r²SCAN predicts that the (11-20) facet of ordered Hf0.5Zr0.25Ti0.25N [R-3m, no. 166] (6.3 Å film) has a surface energy per unit area of 2.90 J/m². HSE06 gives the (100) facet of GaPt3Fe [C2/c, no. 15] (6.5 Å film) (remark: doubtful: it includes the strain energy of another functional's geometry) a surface energy per unit area of 1.49 J/m². GGA-PBEsol predicts that the (100) facet of Nb2S [P4/nmm, no. 129] (5.0 Å film) has a surface energy per unit area of 2.06 J/m². GGA-PBEsol gives the (110) facet of PbZrO4 [I4_1md, no. 109] (7.4 Å film) a surface energy per unit area of 1.05 J/m². PET-MAD-S 1.6 (machine-learned potential) gives the (100) facet of CuPtRhNb [I-4m2, no. 119] (3.9 Å film) a surface energy per unit area of 2.43 J/m². GGA-PBEsol gives the (100) facet of Sn5Mg2 [P4/mbm, no. 127] (10.4 Å film) a surface energy per unit area of 0.49 J/m². r²SCAN gives the (110) facet of CoRuY2 [Fm-3m, no. 225] (7.1 Å film) (remark: doubtful: the reference from which the result counts may be unsound) a surface energy per unit area of 1.37 J/m². PET-MAD-S 1.6 (machine-learned potential) gives the (001) surface of FrGaS2 [C2/c] (8.2 Å film) a surface energy per unit area of 0.42 J/m². PET-OMat-S (machine-learned potential) predicts that the (110) facet of PtMgAs [F-43m, no. 216] (12.8 Å film) has a surface energy per unit area of 0.79 J/m². SevenNet-0 (machine-learned potential) predicts that the (101) surface of L10 AuCu [P4/mmm] (19.9 Å film) has a surface energy per unit area of 0.90 J/m². LDA predicts that the (110) surface of WMoGe4 [P4/mmm] (11.7 Å film) (remark: doubtful: it includes the strain energy of another functional's geometry) has a surface energy per unit area of 2.05 J/m². r²SCAN predicts that the (010) surface of YNbO4 [P2/c] (5.4 Å film) (remark: doubtful: it includes the strain energy of another functional's geometry) has a surface energy per unit area of 1.47 J/m². rVV10 gives the (100) facet of Sc4YN5 [C2/m, no. 12] (18.6 Å film) (remark: doubtful: it includes the strain energy of another functional's geometry) a surface energy per unit area of 3.17 J/m². r²SCAN gives the (010) facet of Pt3Sb2 [Ibam, no. 72] (11.0 Å film) a surface energy per unit area of 0.71 J/m². GGA-PBEsol predicts that the (100) facet of LiNaSeO4 [I-4, no. 82] (13.2 Å film) has a surface energy per unit area of 0.31 J/m². rSCAN predicts that the (100) facet of Zn3SSeTe [Imm2, no. 44] (8.1 Å film) (remark: doubtful: it includes the strain energy of another functional's geometry) has a surface energy per unit area of 0.36 J/m².